Computed values

Q: What does r2SCAN+rVV10 give for RbNaTiBr6 (P312)?
A: The mean Bader effective charge Q_B of Rb is 0.86 e, the mean Bader effective charge Q_B of Na is 0.87 e, the mean Bader effective charge Q_B of Ti is 1.97 e and the mean Bader effective charge Q_B of Br is -0.62 e.

Q: What does r2SCAN give for Sc5Pt2Au2 (Cmce)?
A: The mean Bader effective charge Q_B of Sc is 1.61 e, the mean Bader effective charge Q_B of Pt is -2.12 e and the mean Bader effective charge Q_B of Au is -1.92 e.